[r2SCAN meta-GGA] MnP-type NiSi in Pnma (remark: not checked against measurements): Ni s-orbital share of the PDOS at E_F = 1 %, Ni p contribution to the projected density of states at the Fermi level = 3 %, percentage Ni d character of the projected density of states at the Fermi level = 50 %, Si s-orbital share of the PDOS at E_F = 9 %, Si p contribution to the projected density of states at the Fermi level = 35 %, percentage Si d character of the projected density of states at the Fermi level = 1 %
[r2SCAN+rVV10] one Sb atom on free-standing monolayer 1H-MoS2 with O in place of one S of the upper face, where it lands from below: net Bader charge of Sb = 0.31 e, m_Hirshfeld(Sb) = 0.86 μB, total magnetisation = 1 μB, shortest antimony–sulfur distance = 2.37 angstrom
[ωB97X-D3(BJ)] gas-phase transition state leading from Ir(CH2CHCH2)(CO)3 and HCl to the oxidative-addition product IrH(CH2CHCH2)Cl(CO)3, S = 0 pathway: imaginary-mode wavenumber (magnitude) = 707 cm⁻¹, q_Hirshfeld (first reactant fragment) = 0.06 e
[rev-vdW-DF2] MoO2Br2 adsorbed on the Mo (110) facet: shortest Mo-Mo bond length at the adsorbate/surface interface = 2.44 angstrom, d_min(Br–Mo), adsorbate Br to surface Mo = 2.76 angstrom, d_min(O–Mo), adsorbate O to surface Mo = 2.05 angstrom, length of the longest Mo-Br bond within the adsorbed species = 2.84 angstrom, length of the longest Mo-O bond within the adsorbed species = 2.15 angstrom
[r2SCAN-D4/SMD//B3LYP-D4] ethylenediamine-promoted Si–O bond hydrolysis of the SiO2 cluster model Si(OSiH3)F2-OSiH3 in water, 3 additional explicit H₂O, etchant at 1 mol L⁻¹, associative reaction path (remark: this method missed its lab check): G(TS4) − G(separated reactants) for Si-O cleavage at 25 °C = 8.2 kJ mol⁻¹, relative Gibbs energy of the post-reaction complex (25 °C, separated reactants as zero) = -23.7 kJ mol⁻¹
[ωB97M-V//ωB97X-D3(BJ)] gas-phase ion-pair formation e⁻ + GeMe(vinyl) → GeMe⁺ + C2H3⁻ + e⁻ (remark: not checked against measurements): E_th (thermochemical, 0 K) = 9.38 eV
[PBEsol ΔSCF on r2SCAN+rVV10 geometries] amorphous Si3N4 bearing 4.3 NH2 groups and 4.3 NH groups per square nanometer, surface Si atom (bonded to 3 N, and to O of the adsorbate; 2.3 Å below the adsorbate-free surface's top heavy atom) beside reacted benzaldehyde (inserted into a surface Si-N bond), coverage 0.86 × 10¹⁴ cm⁻² (remark: its lab check passed, but had no case like this; one small patch, and a learned potential made the glass; the surface is metastable, as it has a lower form; other products may be lower): BE(Si 2p3/2) relative to E_vac of the surface prior to adsorption (single-line experimental calibration) = 105.30 eV, Si 2p3/2 relative binding energy (substrate line set to zero) = 0.19 eV
[RPBE-D3//r2SCAN+rVV10] HBr adsorbed on the clean La2O3(0001) surface of the hexagonal phase, coverage 0.83 per nm², reacted: split into Br (on La) and H (on O), 1 Br-H bond opened (remark: not checked against measurements; other products may be lower): E_ads for reactive adsorption from the gas phase (negative if exothermic) = -1.79 eV